Task: estimate the r2SCAN+rVV10 result for tetrakis(dimethylamido)hafnium adsorbed on GaN(0001), with OH on three in four of the top Ga atoms and H2O on the rest (1.05 nm² cell) (remark: a lower, reacted state exists; the polar slab has an unscreened field; the slab has a lower form).
Answer: change in the cell's dipole moment on adsorption (positive if its positive end points outward) 0.05 e Å, zero-point energy correction to the adsorption energy 0.10 eV and molar entropy of adsorption (harmonic) at 250 °C and 1 bar -286 J/(mol K)

Q: What does r2SCAN+rVV10 give for H2 adsorbed on amorphous MoO3 with 4.1 OH per nm² (a model of molybdenum's native oxide), carrying the product of O-H* + Mo(NtBu)2(NMe2)2 → O-Mo(NtBu)2(NMe2)* + HNMe2 (in-plane cell area 1.46 nm²) (remark: one patch of a glass that a learned potential made)?
A: The change in the cell's dipole moment on adsorption (positive if its positive end points outward) is 0.01 e Å, the zero-point energy correction to the adsorption energy is 0.06 eV and the molar entropy of adsorption (harmonic) at 250 °C and 1 bar is -77 J/(mol K).

Task: estimate the r2SCAN+rVV10 result for H2O adsorbed on a full inhibitor layer of 1,3-dimethylimidazol-2-ylidene (bound by IMe → C5H7N2* + ½ H2; 3.8 per nm²) on bare Ru(0001) (1.57 nm² cell).
Answer: change in the cell's dipole moment on adsorption (positive if its positive end points outward) -0.27 e Å, adsorbate-induced work function shift 0.31 eV, zero-point energy correction to the adsorption energy 0.07 eV and molar entropy of adsorption (harmonic) at 250 °C and 1 bar -127 J/(mol K)

Q: What does r2SCAN+rVV10 give for H2 adsorbed on a full inhibitor layer of 3-hexyne (bound by hexyne + H* → C6H11*; 2.8 per nm²) on Co native oxide surface model: wurtzite CoO(0001), 5.7 OH/nm², all bridging (in-plane cell area 1.40 nm²)?
A: The change in the cell's dipole moment on adsorption (positive if its positive end points outward) is 0.00 e Å, the zero-point energy correction to the adsorption energy is 0.02 eV and the molar entropy of adsorption (harmonic) at 250 °C and 1 bar is -40 J/(mol K).

Task: estimate the r2SCAN+rVV10 result for (cyclopentadienyl)tris(dimethylamido)hafnium adsorbed on α-cristobalite SiO2(101) with 4.9 Cl per nm² (1.63 nm² cell).
Answer: change in the cell's dipole moment on adsorption (positive if its positive end points outward) 0.04 e Å, zero-point energy correction to the adsorption energy 0.03 eV and molar entropy of adsorption (harmonic) at 250 °C and 1 bar -199 J/(mol K)

Q: What does r2SCAN+rVV10 give for bis(ethylcyclopentadienyl)ruthenium adsorbed on β-Si3N4(0001) covered with Cl (6.0 nm⁻²) and NH (6.0 nm⁻²) (in-plane cell area 1.50 nm²)?
A: The change in the cell's dipole moment on adsorption (positive if its positive end points outward) is 0.01 e Å, the zero-point energy correction to the adsorption energy is 0.01 eV and the molar entropy of adsorption (harmonic) at 250 °C and 1 bar is -176 J/(mol K).

Q: What does r2SCAN+rVV10 give for MoF6 adsorbed on H-covered Co(0001) (1 ML, fcc sites) (in-plane cell area 0.84 nm²) (remark: crowded by its periodic images; the adsorbed molecule is an ion)?
A: The change in the cell's dipole moment on adsorption (positive if its positive end points outward) is -0.66 e Å, the adsorbate-induced work function shift is 1.42 eV, the zero-point energy correction to the adsorption energy is -0.04 eV and the molar entropy of adsorption (harmonic) at 250 °C and 1 bar is -121 J/(mol K).

Task: estimate the r2SCAN+rVV10 result for H2 adsorbed on AlN(0001), with NH2 on three in four of the top Al atoms and NH3 on the rest, carrying the product of N-H* + Mo(NMe2)4 → N-Mo(NMe2)3* + HNMe2 (1.00 nm² cell) (remark: the polar slab has an unscreened field; the precursor's own reaction is doubtful; the reference surface relaxed to a lower form).
Answer: change in the cell's dipole moment on adsorption (positive if its positive end points outward) 0.00 e Å, zero-point energy correction to the adsorption energy 0.04 eV and molar entropy of adsorption (harmonic) at 250 °C and 1 bar -66 J/(mol K)

Q: What does r2SCAN+rVV10 give for H2O adsorbed on a full inhibitor layer of trimethylamine (bound by NMe3 → C3H8N* + ½ H2; 3.4 per nm²) on clean W(110) surface (in-plane cell area 1.48 nm²)?
A: The change in the cell's dipole moment on adsorption (positive if its positive end points outward) is -0.12 e Å, the adsorbate-induced work function shift is 0.14 eV and the zero-point energy correction to the adsorption energy is 0.05 eV.

Q: What does r2SCAN+rVV10 give for H2O adsorbed on a full inhibitor layer of ethanol (bound by EtOH → C2H5O* + H*; 5.1 per nm²) on bare TiSi2(001) in the C54 phase (in-plane cell area 1.57 nm²) (remark: the reference surface relaxed to a lower form; the slab has a lower form)?
A: The change in the cell's dipole moment on adsorption (positive if its positive end points outward) is -0.23 e Å, the adsorbate-induced work function shift is 0.27 eV, the zero-point energy correction to the adsorption energy is 0.09 eV and the molar entropy of adsorption (harmonic) at 250 °C and 1 bar is -136 J/(mol K).

Task: estimate the r2SCAN+rVV10 result for H2 adsorbed on TiN(111), with a full layer of O in the places of the next N, and H on one O in three, carrying the product of O-H* + Ru(acac)2(CO)2 → O-Ru(acac)(CO)2* + Hacac (in-plane cell area 1.62 nm²) (remark: the precursor's own reaction is doubtful).
Answer: change in the cell's dipole moment on adsorption (positive if its positive end points outward) 0.03 e Å, adsorbate-induced work function shift -0.03 eV, zero-point energy correction to the adsorption energy 0.04 eV and molar entropy of adsorption (harmonic) at 250 °C and 1 bar -70 J/(mol K)

Q: What does r2SCAN+rVV10 give for (ethylcyclopentadienyl)(pyrrolyl)ruthenium adsorbed on bare Pt(111) (1.07 nm² cell) (remark: a lower, reacted state exists; its electronic state is in doubt)?
A: The change in the cell's dipole moment on adsorption (positive if its positive end points outward) is 1.12 e Å, the adsorbate-induced work function shift is -1.91 eV, the zero-point energy correction to the adsorption energy is 0.00 eV and the molar entropy of adsorption (harmonic) at 250 °C and 1 bar is -202 J/(mol K).

Q: What does r2SCAN+rVV10 give for H2 adsorbed on hydroxylated monoclinic ZrO2(-111), with 4.5 bridging OH per nm², carrying the product of O-H* + Ru(EtCp)(NC4H4) → O-Ru(EtCp)* + pyrrole (1.33 nm² cell) (remark: the precursor's own reaction is doubtful)?
A: The change in the cell's dipole moment on adsorption (positive if its positive end points outward) is 0.01 e Å, the zero-point energy correction to the adsorption energy is 0.10 eV and the molar entropy of adsorption (harmonic) at 250 °C and 1 bar is -98 J/(mol K).

Task: estimate the r2SCAN+rVV10 result for tetrakis(dimethylamido)hafnium adsorbed on bare RuO2(110) (1.18 nm² cell) (remark: r2SCAN+rVV10's magnetism here may be an artefact).
Answer: change in the cell's dipole moment on adsorption (positive if its positive end points outward) 1.14 e Å, adsorbate-induced work function shift -1.73 eV, zero-point energy correction to the adsorption energy 0.17 eV and molar entropy of adsorption (harmonic) at 250 °C and 1 bar -313 J/(mol K)

Q: What does r2SCAN+rVV10 give for H2 adsorbed on amorphous TiO2 at 4.1 OH·nm⁻² bearing the O-MoH(C5H5)2* species left when Cp2MoH2 reacts with O-H* and gives off H2 (in-plane cell area 1.46 nm²) (remark: one patch of a glass that a learned potential made)?
A: The change in the cell's dipole moment on adsorption (positive if its positive end points outward) is -0.01 e Å, the zero-point energy correction to the adsorption energy is 0.04 eV and the molar entropy of adsorption (harmonic) at 250 °C and 1 bar is -64 J/(mol K).

Q: What does r2SCAN+rVV10 give for HfCl4 adsorbed on hydroxylated rutile SnO2(110) surface, terminal OH density 4.7 nm⁻² and bridging OH density 4.7 nm⁻² (in-plane cell area 1.29 nm²) (remark: sensitive to the slab's thickness)?
A: The change in the cell's dipole moment on adsorption (positive if its positive end points outward) is -0.92 e Å, the zero-point energy correction to the adsorption energy is -0.03 eV and the molar entropy of adsorption (harmonic) at 250 °C and 1 bar is -170 J/(mol K).